Calculated properties

At the LDA level, CuI (P4/nmm) (+2% uniaxial strain along [110], other dimensions held) shows an E$_{strained}$ − E$_{unstrained}$ of 1.198 meV per atom and a uniaxial stress σ (positive in tension) of 0.811 GPa.
According to PET-OMat-S (machine-learned potential), BaIn$_2$Al$_2$ (Imm2) (+2.4% (001) biaxial strain) has an E$_{strained}$ − E$_{unstrained}$ of 5.412 meV per atom and a mean in-plane stress (negative in compression) of 1.126 GPa.
According to PBEsol, ordered Mg$_{0.75}$Zn$_{0.25}$S (Pm$\bar{3}$m) (-2.25% biaxial strain parallel to (001), zero out-of-plane strain) has an E$_{strained}$ − E$_{unstrained}$ of 12.52 meV per atom and a mean in-plane stress (negative in compression) of -5.223 GPa.
According to PET-OMat-S (machine-learned potential), cubic perovskite SrNbO$_3$ (Pm$\bar{3}$m) (under uniaxial strain of +2% in the [001] direction, other dimensions fixed) has an E$_{strained}$ − E$_{unstrained}$ of 5.038 meV per atom and a uniaxial stress σ (positive in tension) of 5.729 GPa.
According to rev-vdW-DF2, Sn3PtSe8 (P-3m1) (+2% biaxial strain in the (0001) plane, other dimensions held) has an E$_{strained}$ − E$_{unstrained}$ of 8.571 meV per atom and a mean in-plane stress (negative in compression) of 2.692 GPa.
According to PBE, 3R-CuInO$_2$ (+2.25% (11$\bar{2}$0) biaxial strain) has an E$_{strained}$ − E$_{unstrained}$ of 10.80 meV per atom and a mean in-plane stress (negative in compression) of 5.184 GPa.
At the PET-MAD-S 1.6 (machine-learned potential) level, beta-Si$_3$N$_4$ (P6$_3$/m) (-0.75% (0001) biaxial strain) shows an E$_{strained}$ − E$_{unstrained}$ of 1.986 meV per atom and a mean in-plane stress (negative in compression) of -4.116 GPa.
At the PBE level, scheelite-type AgTcO$_4$ (+3% [001] uniaxial strain) shows an E$_{strained}$ − E$_{unstrained}$ of 0.298 meV per atom and a uniaxial stress σ (positive in tension) of 0.205 GPa.
According to PET-MAD-S 1.6 (machine-learned potential), AlSb (-0.8% [110] uniaxial strain) has an E$_{strained}$ − E$_{unstrained}$ of 0.407 meV per atom and a uniaxial stress σ (positive in tension) of -0.562 GPa.
At the EAM (force field) level, Ti$_2$WAl$_5$ (Pmm2) (+2% biaxial strain parallel to (001), zero out-of-plane strain) shows an E$_{strained}$ − E$_{unstrained}$ of 5.261 meV per atom and a mean in-plane stress (negative in compression) of 2.260 GPa.
According to SevenNet-0 (machine-learned potential), HfTaV4N6 (P3m1) (-2.4% biaxial strain in the (10-10) plane) has an E$_{strained}$ − E$_{unstrained}$ of -1.619 meV per atom and a mean in-plane stress (negative in compression) of -4.247 GPa.
At the PBEsol level, a nanosheet of PtAsF (uniaxially strained in-plane by +3%, normal to a shortest lattice vector, remaining dimensions unchanged) shows an E$_{strained}$ − E$_{unstrained}$ of 4.246 meV per atom and an in-plane uniaxial stress (+ tensile, − compressive) of 1.506 N/m.